At the optB88-vdW//r2SCAN+rVV10 level, dimethylbis(methylcyclopentadienyl)hafnium adsorbed on a full inhibitor layer of (dimethylamino)trimethylsilane (bound by SiMe3(NMe2) + H* → SiC3H9* + C2H7N; 2.5 per nm²) on amorphous HfO2 with 6.7 OH per nm² (1.19 nm² cell) (remark: not checked against measurements; one patch of a glass that a learned potential made) shows an adsorption energy of the intact molecule, negative when bound of -1.02 eV.
According to HSE06-D3(BJ)//r2SCAN+rVV10, tricarbonyl(trimethylenemethane)ruthenium adsorbed on a full inhibitor layer of butyltrihydroxysilane (bound by Si(nBu)(OH)3 → SiC4H11O3* + H*; 2.8 per nm²) on methylated amorphous SiO2 (a model of SiOCH), with 2.8 Si-CH3 and 1.4 OH per nm² (1.45 nm² cell) (remark: not checked against measurements; one patch of a glass that a learned potential made; the slab may have a lower form) has an adsorption energy of the intact molecule, negative when bound of -0.59 eV.
At the optB88-vdW//r2SCAN+rVV10 level, H2 adsorbed on amorphous Si3N4 with 4.3 NH2 and 4.3 NH per nm², carrying the product of N-H* + Ru(EtCp)2 → N-Ru(EtCp)* + EtCpH (A = 1.16 nm² per cell) (remark: not checked against measurements; one patch of a glass that a learned potential made; the precursor's own reaction is doubtful; the slab has a lower form) shows an adsorption energy of the intact molecule, negative when bound of -0.12 eV.
At the optB88-vdW//r2SCAN+rVV10 level, H2 adsorbed on a full inhibitor layer of hexafluoroacetylacetone (enol) (bound by Hhfac → C5HO2F6* + ½ H2; 2.5 per nm²) on Ru (0001), bare (A = 1.57 nm² per cell) (remark: r2SCAN+rVV10 missed its lab check on layers' densities and losses; the adsorbed molecule has a nearly broken bond) shows an adsorption energy of the intact molecule, negative when bound of -0.16 eV.